DFT results

- antipolar orthorhombic (Pbca) Hf0.5Zr0.5O2 with Lu on 6.25% of the cation sites and compensating vacancies on 1.56% of the O sites, clamped to the polar phase's (111) plane at +2% biaxial strain, in its own lowest orientation, one quasi-random Hf15Zr15Lu2O63 cell: r2SCAN (remark: not checked against measurements) shortest edge of the pseudocubic cell 5.087 Å, middle edge of the pseudocubic cell 5.145 Å, longest edge of the pseudocubic cell 5.295 Å
- isolated Pt_ad on Cu(110) (biaxial tension, ε = 1.5%): transition-state theory on RPBE with r2SCAN+rVV10's prefactor (remark: not checked against measurements) rate per path of hopping in the second easiest direction (25 °C) 6.7e-17 s⁻¹, rate per path of hopping in the second easiest direction (100 °C) 3.5e-11 s⁻¹, rate per path of hopping in the second easiest direction (250 °C) 0.00012 s⁻¹, rate per path of hopping in the second easiest direction (400 °C) 0.47 s⁻¹
- amorphous In-Zn mixed oxide with a molar In-to-Zn ratio of 1:1, In atom (bonded to 5 O; 2.69 Å from the defect) at interstitial H (charge +1; as a hydroxyl; nearest metals In at 2.6 Å, In at 2.7 Å, In at 2.8 Å, Zn at 3.0 Å and In at 3.1 Å): r2SCAN (remark: not checked against measurements; a learned potential made the glass; without the cell's charged background, about 0.2 eV higher per unit of positive charge; with the core hole its sign may differ) initial-state In 1s binding-energy shift (relative to its element's mean in the defect-free film) -0.07 eV, initial-state In 1s binding-energy shift (relative to the same atom without the defect) 0.17 eV
- adsorbate-free Nb(110) surface, ordered monolayer of the thiol C8H18S (R-SH → RS* + ½ H2, R = octyl), 5.21 molecules per nm², 2 per cell: r2SCAN+rVV10 on rev-vdW-DF2 geometries (remark: not checked against measurements) reaction energy per molecule (from the uncoated surface and the gas, negative if favourable) -3.38 eV, work function of the uncoated surface 4.68 eV
- ferroelectric LiTaO3 (R3c, no. 161), Rh_Ta center: HSE06 (remark: this charge state isn't settled) distance from the Rh atom to its nearest neighbour, O (charge -3) 2.04 Å, displacement of the Rh atom from the lattice site (charge -3) 0.10 Å, distance from the Rh atom to its nearest neighbour, O (charge -4) 2.20 Å, displacement of the Rh atom from the lattice site (charge -4) 0.06 Å
- C (Fd-3m, no. 227), In_C center, charge 0, spin 1/2, about C3v symmetry, nucleus: C with 3 C at 1.49 to 1.51 Å and 1 In at 1.89 Å, 3.11 Å from the atom with the most spin, mean of 3 alike: r2SCAN on HSE06 geometries (remark: in a test radical the isotropic part was over 25% off the all-electron value) isotropic ¹³C hyperfine coupling a 3.75 MHz, axial ¹³C hyperfine coupling b (A∥ = a + 2b) 5.65 MHz
- Co (P6_3/mmc, no. 194), helium interstitial at an ⟨a⟩ edge dislocation with (0001) glide plane, Burgers vector 1/3⟨11-20⟩, line along ⟨1-100⟩, glide plane (0001), one defect per 8.7 Å of line: RPBE (remark: the same calculation in r2SCAN missed its lab check in other metals) binding energy to the dislocation (positive if they attract) 0.87 eV
- an O vacancy near the interface of Al2O3 on Al0.25Ga0.75N(0001), 1.7 Å into the amorphous Al2O3 from interface 2, the N face, (000-1), of Al0.25Ga0.75N against Al2O3, total charge +1, reaction: H in the O vacancy → the vacancy + H on a nearby anion: HSE06 (remark: one path at one site in one model; a higher saddle may be missing; not checked against measurements) forward barrier 3.13 eV